Calculated properties

Crystal, Symmetry, System, Method, Remark, Result
"P21/c-phase HfO₂ with 12.5% of cation sites La, 6.25% of cation sites Ti and 3.12% of O sites vacant to compensate charge", -, "zero stress, one Hf₂₆La₄Ti₂O₆₂ special quasirandom structure (SQS)", r2SCAN+rVV10, -, "mean strain-clamped static permittivity, electronic plus ionic 20.6; smallest principal static relative permittivity, strain-clamped 16.6; intermediate principal clamped static permittivity ε^S 21.9; highest principal static k value at fixed strain 23.2"
amorphous In-Ga-Zn-O (In:Ga:Zn = 1:3:6), -, "Zn atom (bonded to 4 O; 3.60 Å from the defect) at interstitial H (charge -1; as H on metal; nearest metals Zn at 1.6 Å, Ga at 2.4 Å, Zn at 2.8 Å, Zn at 2.9 Å and Zn at 3.0 Å)", LAK on r2SCAN geometries, such values missed their lab check; a learned potential made the glass; usually not the lowest form at this charge, ⁶⁷Zn quadrupole coupling constant (C_Q) 21.3 MHz
hydrogenated amorphous silicon carbonitride (SiCN:H) with 39% H (modelled as Si36N22C28H54), -, "reaction Si-N + H2 → Si-H + H-N of one molecule with one Si-N bond, at one 1.78 Å bond picked as typical, with the attacked Si bonded to 3 N and 1 C, and the leaving N to 3 Si at angles of 120° and 125° to the bond", r2SCAN+rVV10, not checked against measurements; the glass is a bond-switching model, energy of the pre-reaction complex relative to the gas-phase molecule and the bare glass -0.08 eV
m-HfO₂(001)/a-SiO₂ heterostructure, -, O atom (bonded to 1 Si at 1.69 Å and 2 Hf at 2.12 Å; 2.8 Å from the defect's centre; 0.1 Å into the monoclinic HfO2 from the interface) at interstitial H (charge -1; 2.3 Å into the amorphous SiO2 from the interface) in a stack, PBEsol ΔSCF on HSE06 geometries, atoms' shifts narrowly missed their lab check; one small model of the interface; includes a wider rearrangement of the stack; atoms move off their sites, "ΔEB(O 1s) relative to the same atom in the defect-free system 1.28 eV; O 1s binding-energy shift excluding final-state screening, vs. the same atom with no defect 0.79 eV; final-state (screening) contribution to the O 1s binding energy shift relative to the same atom in the defect-free structure 0.49 eV"
amorphous SiO₂ surface bearing 4.1 Si-CH₃ groups per square nanometer, -, "etch step (*O)3Si(CH3) + H2O(g) → (*O)2Si(CH3)(OH) + *OH (H2O breaking the Si-O back bond), initial coordination shell of the reacting Si: 3 O at 1.61, 1.64 and 1.66 Å plus 1 C at 1.84 Å, scissile bond 1.66 Å, supercell area 1.45 nm²", r2SCAN+rVV10, one patch of a glass that a learned potential made; one site of one small amorphous model, HOMO level of the slab before the etch step (E_vac = 0) -7.25 eV; lowest unoccupied level of the slab relative to the vacuum level before reaction -1.11 eV; change in the slab's outward dipole per simulation cell on going from the unreacted surface to the saddle point 0.10 e Å
gas-phase reaction SiF3N(CH3)2 → SiF3N(CH2)(CH3) + H, -, -, a collision-limit estimate on PBE0-D3(BJ) with Lindemann falloff, not checked against measurements, log10 of the upper limit to the rate constant in s⁻¹ at 300 °C in 100 Pa of N₂ -16.9
"MeNH2 adsorbed on bare cubic TaN(100), distorted", -, "intact molecule, surface coverage 0.65 nm^-2", r2SCAN+rVV10, "this method missed its lab check; the thin slab distorts; the surface is metastable, as it has a lower form", adsorbate binding energy Eb (more negative = stronger binding) -1.56 eV
one Mg atom on free-standing pristine monolayer GaSe, -, -, HSE06+rVV10 on r2SCAN+rVV10 geometries, not checked against measurements; a trap on the path costs more to leave, cross-layer diffusion barrier starting at the landing site 1.71 eV
gas-phase reaction InFBr₂⁻ → InBr₂⁻ + F, -, -, ωB97M-V//ωB97X-D3(BJ), not checked against measurements, dissociation energy D_0 3.59 eV
Sc₃PbC, Pm3̄m, r²SCAN geometry, r2SCAN + Boltzmann transport with a constant mean free path, this method missed its lab check, ordinary low-field Hall coefficient RH at 295 K (negative for electrons) -4.27 ×10⁻¹⁰ m³/C
tungstenite (WS₂), P6₃/mmc, "(V_W–V_W) defect complex, 2H polytype, at the measured lattice, charge 0, atom: W with 7 S at 2.39 to 2.83 Å, 2.8 Å from the defect", r2SCAN ΔSCF, "such values missed their lab check, which had only other elements", W 4f binding energy shift with respect to the pristine bulk 0.31 eV; initial-state W 4f binding-energy shift with respect to the pristine crystal 0.36 eV; final-state contribution to the W 4f core-level shift relative to the perfect crystal -0.05 eV
Ni(tmeda)Cl₂* + Al(CH₃)₂Cl* → Ni(tmeda)Cl* + Al(CH₃)₂Cl₂* on the Al/Ni-terminated NiAl(110) surface, -, tmeda: tetramethylethylenediamine, harmonic transition-state theory on r2SCAN+rVV10//rev-vdW-DF2, "the same calculation in rev-vdW-DF2 missed its lab check on barriers; the path may rise further; only an estimate, as no saddle converged; further bonds break past the saddle", "200 °C forward rate constant per site at unit coverages, log10(k/s⁻¹) 6.0; 300 °C forward rate constant per site at unit coverages, log10(k/s⁻¹) 6.9; 400 °C forward rate constant per site at unit coverages, log10(k/s⁻¹) 7.5; log₁₀(k_−1/s⁻¹), reverse step, per site with θ = 1 for each reacting adsorbate, T = 300 °C 2.8"
reaction Ru(Me-amd)* → Ru* + Me-amd* on Ru(0001), -, "Me-amd: N,N'-dimethylacetamidinate", rev-vdW-DF2, -, "dTS(Ru-N), breaking bond 2.30 angstrom; magnitude of the imaginary vibrational wavenumber at the saddle point, slab kept rigid 20 1/cm; Bader charge on the adsorbate in the transition state (net) -0.30 e; ZPE difference between transition state and initial state -0.01 eV"
clean (0001) face of Al₂O₃ in the alpha phase, -, "C atom (in C9H24HfN3; bonded to 3 H and N; one of 3 alike) of the adsorbed product of the step Hf(NEtMe)4 → Hf(NEtMe)3* + NEtMe*, adsorbate coverage of 0.73 per nm²", r2SCAN on r2SCAN+rVV10 geometries, the product may have lower forms, Bader effective charge of carbon in the ground state 0.31 e; Bader charge of C with the core hole (hole charge included) -0.79 e; increase in the adsorbate's Bader electron population with the core hole (an overestimate of the charge transfer) 0.14; max–min spread in initial-state C 1s chemical shifts among like atoms 0.34 eV
amorphous In-Ga-Zn oxide (In:Ga:Zn = 5:1:3), -, "Ga atom (neighbours O at 1.81, 1.83, 1.83 and 1.92 Å; nearest metal Zn at 3.24 Å; 2.41 Å from the defect) at interstitial H (charge +1; as a hydroxyl; nearest metals Zn at 2.2 Å, Ga at 2.4 Å, In at 2.5 Å, In at 2.8 Å and In at 2.9 Å)", DFT (r2SCAN), "not checked against measurements; a learned potential made the glass; without the cell's charged background, about 0.2 eV higher per unit of positive charge; with the core hole its sign may differ", "Ga 1s BE shift (initial state only) vs. mean Ga BE of the defect-free film -0.13 eV; ΔEB(Ga 1s, initial state) with respect to the same site in the defect-free cell 0.41 eV"
bare W(110), -, "tetrakis(dimethylamido)zirconium adsorbed on a full inhibitor layer of aniline (bound by aniline → C6H6N* + ½ H2; 2.0 per nm²), 1.48 nm² cell, gas at 10 Pa", transition-state theory on rev-vdW-DF2//r2SCAN+rVV10, not checked against measurements; its electronic state is in doubt; with estimated vibrations, "log₁₀ of the equilibrium fractional surface coverage of the undissociated molecule at 250 °C, reactions excluded -7.7"
diamond cubic Si, Fd-3m, "N on Si's site next to N on Si's site, charge 0, D3d symmetry, atom: the other of the defect's two N, with 3 Si as neighbours", DFT (r2SCAN), -, largest principal self-force constant with all other atoms frozen 19.5 eV/Å²; self-force constant along the middle principal axis with the rest of the lattice frozen 19.4 eV/Å²; self-force constant along the softest principal axis with the rest of the lattice frozen 6.15 eV/Å²
Pt, -, Cr_Pt, DFT (PBEsol), -, local magnetic moment on the solute atom 2.2 μB; defect-induced change in total magnetic moment 1.2 μB
"Si-F scission by OH⁻ (aq., Si(SiH₃)₃-F cluster for post-halogen-etch Si)", -, "4 extra explicit H2O, [etchant] = 1 M, associative pathway", PBE0-D3(BJ)/SMD//B3LYP-D4, "this method missed its lab check; in ωB97M-V/SMD it lies below a neighboring minimum, so is no barrier from that side", Gibbs free energy of the first transition state (Si-O bond formation and H transfer) relative to the separated reactants at 25 °C 19.1 kJ mol⁻¹
dissociative electron attachment to gas-phase ZrH₃Cl yielding ZrH₂Cl⁻ + H, -, -, ωB97M-V//ωB97X-D3(BJ), not checked against measurements; a ground state's spin is unsure, minimum energy thermochemically required for the reaction at 0 K 1.98 eV
splitting of the Si–N linkage of Si(NHSiH₃)(OSiH₃)(OH)-NHSiH₃ (a molecular model of silicon oxynitride) by the HF₂⁻ anion in aqueous media, -, "3 extra explicit H2O, [etchant] = 1 M, associative pathway", ωB97M-V/SMD//B3LYP-D4, this method missed its lab check, electronic energy of TS3 (Si-N bond cleavage) relative to the separated reactants -69.1 kJ mol⁻¹; relative electronic energy of the product complex (separated reactants set to zero) -110.1 kJ mol⁻¹
"aqueous conversion of [Ru(C2H5O7P2)(OH)(H2O)3]⁻ (octahedral, doublet, ligand bound by 2 phosphoryl O, protonated at alcohol O and phosphoryl O) to [Ru(C2H6O7P2)(OH)2(H2O)2]⁻ (octahedral, doublet, ligand bound by 2 phosphoryl O, protonated at alcohol O and phosphoryl O ×2)", -, "balanced by liquid water; ligand, in any protonation state: 1-hydroxyethane-1,1-diphosphonate", r2SCAN-D4/SMD//B3LYP-D4 with no outer waters, not checked against measurements, standard Gibbs energy change at 25 °C -2.6 kJ mol⁻¹
gaseous BMeI2, -, name: diiodo(methyl)borane, ωB97M-V//ωB97X-D3(BJ), -, "E(cation, rearranged minimum) − E(cation, neutral geometry) -0.35 eV; anion relaxation energy (E_relaxed − E_neutral geometry) -0.40 eV"
amorphous In-Ga-Zn-O (In:Ga:Zn = 3:2:1), -, "O atom (bonded to 1 In, 1 Ga and 1 Zn; 2.85 Å from the defect) at interstitial H (charge -1; as a hydroxyl; nearest metals Zn at 2.3 Å, In at 2.5 Å, Ga at 2.6 Å, In at 2.8 Å and In at 3.4 Å)", DFT (r2SCAN), "not checked against measurements; a learned potential made the glass; it may ionize in a larger cell; metals trap two of the electrons, and in HSE06 such forms are almost never as stable as charge +1; without the cell's charged background, about 0.2 eV higher per unit of positive charge; with the core hole its sign may differ", "O 1s BE shift (initial state only) vs. mean O BE of the defect-free film -0.41 eV; ΔEB(O 1s, initial state) with respect to the same site in the defect-free cell 0.25 eV"
"MoCl₄* + Cl* on a-Ta₂O₅ (from MoCl₅, 4.7 OH/nm², one O moved from the surface to Mo on relaxation)", -, "reaction MoOCl4* + H2 → MoHCl4(OH)*, A = 1.27 nm², P = 10 Pa", transition-state theory on HSE06-D3(BJ)//r2SCAN+rVV10, not checked against measurements; a higher saddle may lie on the way; one patch of a glass that a learned potential made; the precursor's own reaction is doubtful; the reference surface relaxed to a lower form; the slab has a lower form; with estimated vibrations, decadic logarithm of the rate coefficient in s⁻¹ for reaction out of the adsorbed state at 250 °C -9.0
gas-phase reaction Fe(acnac)3 → Fe(acnac)2 + acnac, -, acnac: 4-methylamino-3-penten-2-onato, PBE0-D3(BJ), not checked against measurements; the functionals disagree widely; a ground state's spin is unsure, enthalpy of bond dissociation at 298 K 145.5 kJ mol⁻¹; ΔS_rxn at 298 K and 1 bar 281 J/(mol K)
"layered hexagonal GaN alloyed with In (33.3% of the cation sublattice), flat layers imposed", -, "Ga₃₂In₁₆N₄₈ SQS supercell, one configuration, coherent with wurtzite (0001) at 0% biaxial strain", HSE06 on r2SCAN+rVV10 geometries, this method missed its lab check, calculated energy band gap (counting any defect levels) 2.41 eV
normal spinel MgAl₂O₄, -, "B_O, under the most favourable growth conditions for the dopant, Δμ_B = -0.19 eV and Δμ_O = -5.61 eV relative to the elemental phases", r2SCAN with HSE06 band edges, not checked against measurements, formation energy in the +2 charge state with the Fermi level at the valence band maximum -2.38 eV; formation energy in the 0 charge state with the Fermi level at the valence band maximum 5.80 eV; formation energy in the -1 charge state with the Fermi level at the valence band maximum 11.27 eV; formation energy in the -2 charge state with the Fermi level at the valence band maximum 17.55 eV
AlAs, -, "Si_Al, chemical potentials referenced to the elemental phases", rev-vdW-DF2 with HSE06 band edges, not checked against measurements, formation energy with the Fermi level at midgap 1.19 eV; most stable charge state with the Fermi level at midgap 1 e
polar orthorhombic Hf₀.₅Zr₀.₅O₂ (space group 29) with a cation-site Ge fraction of 6.25%, -, "0% biaxial strain relative to the polar phase's (001) plane, lowest-energy orientation for this phase, one Hf₁₅Zr₁₅Ge₂O₆₄ SQS cell", DFT (r2SCAN), not checked against measurements, energy relative to the polar orthorhombic Pca2_1 film 0.0 meV per formula unit
4H-SiC, P6₃mc, "B_C, 4H polytype, charge +1, spin 1, on the quasi-cubic site of C, about Cs symmetry, nucleus: C with 4 Si at 1.88 to 1.90 Å, 3.09 Å from the atom with the most spin, mean of 4 alike", hybrid DFT (HSE06), the ground state is unsure, smallest-magnitude principal component of the carbon-13 HFC tensor 0.53 MHz; ¹³C hyperfine tensor eigenvalue with the second-largest absolute value 2.29 MHz; principal ¹³C hyperfine coupling constant of largest magnitude 12.4 MHz; core-polarization correction to the ¹³C Fermi-contact hyperfine coupling -4.85 MHz
NiCl₂(101̄4) with an extra NiCl₂ formula unit, -, "reaction Ni(NH3)* + NH3(g) → Ni(NH3)2* at the added Ni atom (originally bonded to 4 Cl), in-plane supercell area: 1.44 nm2", HSE06-D3(BJ)//r2SCAN+rVV10, not checked against measurements, energy change on ligand uptake -1.20 eV